Calculated properties

crystal, system, functional, remark, result
"bare cubic TaN(100), distorted", "reaction hexyne → C6H9* + H* (by C-H scission, on the surface's metal atoms; hexyne = 3-hexyne), 1.54 nm² cell, gas at 10 Pa", transition-state theory on rev-vdW-DF2//r²SCAN+rVV10, this method missed its lab check on sticking probabilities; a structure isn't fully relaxed; assumes that the H is carried off; its electronic state is in doubt; the ideal slab's distortion is peculiar to this cell, "log10 of the net rate per site in s⁻¹, ignoring competing reactions (150 °C) -0.3; log10 of the net rate per site in s⁻¹, ignoring competing reactions (250 °C) 2.0; log10 of the net rate per site in s⁻¹, ignoring competing reactions (350 °C) 3.5; log10 of the net rate per site in s⁻¹, ignoring competing reactions (450 °C) 4.1"
bare tungsten(110), "reaction SiMe2(tBu)(NMe2) → SiMe2(tBu)* + NMe2* (SiMe2(tBu)(NMe2) = (tert-butyl)(dimethylamino)dimethylsilane), 1.13 nm² slab cell, gas phase at 10 Pa", transition-state theory on rev-vdW-DF2//r²SCAN+rVV10, this method missed its lab check on sticking probabilities; crowded by its periodic images; with estimated vibrations, "log10 of the net rate per site in s⁻¹, ignoring competing reactions (150 °C) -1.7; log10 of the net rate per site in s⁻¹, ignoring competing reactions (250 °C) -2.0; log10 of the net rate per site in s⁻¹, ignoring competing reactions (350 °C) -2.2; log10 of the net rate per site in s⁻¹, ignoring competing reactions (450 °C) -2.6"
"Si(100)-(2×1), with one Cl on each dimer atom", "reaction Ru(tmm)(CO)3 → Ru(tmm)(CO)2* + CO (Ru(tmm)(CO)3 = tricarbonyl(trimethylenemethane)ruthenium), 1.18 nm² cell, gas at 10 Pa", transition-state theory on rev-vdW-DF2//r²SCAN+rVV10, this method missed its lab check on sticking probabilities, "log10 of the net rate per site in s⁻¹, ignoring competing reactions (150 °C) -18.0; log10 of the net rate per site in s⁻¹, ignoring competing reactions (250 °C) -14.3; log10 of the net rate per site in s⁻¹, ignoring competing reactions (350 °C) -11.8; log10 of the net rate per site in s⁻¹, ignoring competing reactions (450 °C) -10.0"
a-HfO2 with a surface OH coverage of 6.7 per nm², "reaction O-H* + InMe3 → O-InMe2* + CH4 (InMe3 = trimethylindium) at a full inhibitor layer of butanethiol (bound by BuSH + OH* → C4H9S* + H2O; 3.3 per nm²), 1.19 nm² slab cell, gas phase at 10 Pa", transition-state theory on rev-vdW-DF2//r²SCAN+rVV10, not checked against measurements; one patch of a glass that a learned potential made; with estimated vibrations, "log10 of the net rate per site in s⁻¹, ignoring competing reactions (150 °C) 0.1; log10 of the net rate per site in s⁻¹, ignoring competing reactions (250 °C) -0.3; log10 of the net rate per site in s⁻¹, ignoring competing reactions (350 °C) -0.5"